Computed values

Crystal, Symmetry, Case, Functional, Remark, Heat of formation [eV per atom], expt.
LaMn2SbBi, P3m1, -, MACE-MPA-0 (machine-learned potential), -, -0.2, -
Nb2ZrSiO8, Pmm2, -, PBEsol, -, -2.6, -
Si8TiW3, "Immm, No. 71", -, PBEsol, -, -0.5, -
ordered SnS0.5Se0.5, "Pmn21, No. 31", -, rev-vdW-DF2, -, -0.5, -
AlBiSe3, "R3c, No. 161", -, r2SCAN+D3(BJ), doubtful: it includes the strain energy of another functional's geometry, -0.6, -
cubic SZn, -, -, MACE-MPA-0 (machine-learned potential), -, -0.8, "formation enthalpy -203 kJ/mol, or -1.05 eV/atom (zinc blende, 298 K)"
BiH2INa2, "Pm, No. 6", -, PBE, -, -0.4, -
AlN3Sc2, "P-3m1, No. 164", "P3m1-type order, 17% pairs of dissimilar atoms", r²SCAN, -, -1.9, -
LaNaSe6Ti2, "Amm2, No. 38", -, MACE-MPA-0 (machine-learned potential), -, -1.2, -
CCrSiZr, "R3m, No. 160", -, PBEsol, -, -0.4, -
CoSn3Ti5, "P63/mcm, No. 193", -, PBE, -, -0.4, -
O8Si3W, "C2/m, No. 12", -, r²SCAN, doubtful: it includes the strain energy of another functional's geometry, -2.5, -
GaInSc2Se6, "P-6m2, No. 187", -, PBE, doubtful: it includes the strain energy of another functional's geometry, -0.9, -
YCrTeO6, P-31c, -, PBE+U, -, -2.5, -
Zn2SSe, P3m1, -, PET-OMAD-S+D3(BJ) (machine-learned potential), -, -0.7, -
ordered W0.5Mo0.5O3, "P21, No. 4", -, r²SCAN, doubtful: it includes the strain energy of another functional's geometry, -2.2, -